{"formula": "NiGe2", "sg": "Pnnm", "xc": "r²SCAN", "bulk elastic modulus [GPa]": 119}
{"formula": "La2Ge3Si", "sg": "Imm2", "xc": "r²SCAN", "lightness in the CIE L*a*b* color space": 79, "CIELAB red-green coordinate a*": 3, "colour coordinate b*": 6, "C* (CIELAB color)": 6}
{"formula": "Ca2Pd2Bi", "sg": "Immm", "xc": "r²SCAN", "⟨ε_2^inter⟩ (800–2500 nm)": 13}
{"formula": "LaIr2Al9", "sg": "I4_1/amd", "xc": "r²SCAN", "unscreened Drude plasma energy [eV]": 2.56, "lowest of the three principal unscreened plasma energies [eV]": 1.93, "energy of the lowest plasmon mode [eV]": 16.47, "solar absorptance at zero transmittance [%]": 39, "visible light transmission (VLT) through a 10 nm film [%]": 18, "width of the hyperbolic region [eV]": 0.00}
{"formula": "olivine-type LiScSiO4", "xc": "r²SCAN", "conduction-band effective mass [m_0]": 3.80}
{"formula": "YFe2BC", "sg": "Cmcm", "xc": "r²SCAN", "density of electronic states at ε_F [per eV per atom]": 0.29}
{"formula": "C9H15GdO12", "sg": "Cc", "xc": "r2SCAN+rVV10", "magnetic moment [μB per atom]": 0.19}
{"formula": "Cs2TlYbF6", "sg": "Fm-3m", "xc": "r²SCAN", "average partial charge on cesium by Bader partitioning [e]": 0.92, "average partial charge on thallium by Bader partitioning [e]": 0.88, "average partial charge on ytterbium by Bader partitioning [e]": 2.28, "average partial charge on fluorine by Bader partitioning [e]": -0.83}
{"formula": "HfZrCoRh", "sg": "F-43m", "xc": "r²SCAN", "absorption cross section per particle volume (C_abs/V) for a small sphere immersed in water, 400 to 700 nm [μm²/μm³]": 14, "absorption cross section per particle volume (C_abs/V) for a small sphere immersed in water, 700 to 1350 nm [μm²/μm³]": 7.2}
{"formula": "K2TiSi3O9", "sg": "P63/m", "xc": "HSE", "theoretical direct gap E_g^dir [eV]": 5.18, "theoretical energy gap including spin-orbit interaction [eV]": 5.18}
{"formula": "Mn5Ru6Ga", "sg": "Cmmm", "xc": "r²SCAN", "density of electronic states at ε_F [per eV per atom]": 0.51}
{"formula": "Mg5Ga4Bi", "sg": "P4/mmm", "xc": "r²SCAN", "Ga 4s electron count per atom (filled states)": 1.6, "centre of gravity of the occupied Ga 4s states with respect to the Fermi energy [eV]": -5.96, "Ga 4p electron count per atom (filled states)": 2.8, "centre of gravity of the occupied Ga 4p states with respect to the Fermi energy [eV]": -3.02, "Bi 6s electron count per atom (filled states)": 1.9, "centre of gravity of the occupied Bi 6s states with respect to the Fermi energy [eV]": -11.08}